Simulation summary

## Si47Te53 glass (at.%)
r2SCAN with HSE06's shift results
remark: a learned potential made the glass; this method failed a lab check: Tauc gap, between like materials
calculated optical gap E_opt from Tauc extrapolation: 1.19 eV

## ZrO2–SiO2–TiO2–HfO2 glass (48 mol% ZrO2, 22 mol% SiO2, 18 mol% TiO2, 12 mol% HfO2)
r2SCAN with HSE06's shift results
remark: a learned potential made the glass
calculated optical gap E_opt from Tauc extrapolation: 4.45 eV
n at 633 nm: 2.071

## amorphous Zr54Ta24Ti22 oxide
r2SCAN with HSE06's shift results
remark: a learned potential made the glass
calculated optical gap E_opt from Tauc extrapolation: 4.37 eV
n at 633 nm: 2.207

## (B2O3)0.425(Al2O3)0.242(SiO2)0.333 glass
r2SCAN with HSE06's shift results
remark: a learned potential made the glass
calculated optical gap E_opt from Tauc extrapolation: 7.08 eV
n at 633 nm: 1.514